First-principles data

Within r2SCAN meta-GGA, LaMn4Si2 (space group Cmmm) is found to have a B_0 of 82 GPa.